Computed values

[RPBE//rev-vdW-DF2] loss of one O atom from adsorbed HCOOH to the Ir(211) surface, leaving CHOH* and O*, at a CH2CHCH2 precoverage of 1.8 per nm², in-plane cell area 1.09 nm² (remark: not checked against measurements): energy change of the surface reaction, each species adsorbed on its own = -0.53 eV